DFT results

Q: What does r2SCAN give for Al3Ti (I4/mmm) (D022 structure, in shear on (001) along [110], other stresses relaxed)?
A: The Ti-Al bond length (most elongated bond of this type) under a shear strain of 0% is 2.869 Å, the Ti-Al bond length (most elongated bond of this type) under a shear strain of 1.4% is 2.884 Å, the Ti-Al bond length (most elongated bond of this type) under a shear strain of 3.5% is 2.909 Å, the Ti-Al bond length (most elongated bond of this type) under a shear strain of 7% is 2.954 Å, the Ti-Al bond length (most elongated bond of this type) under a shear strain of 10.5% is 3.003 Å and the Ti-Al bond length (most elongated bond of this type) under a shear strain of 14% is 3.057 Å.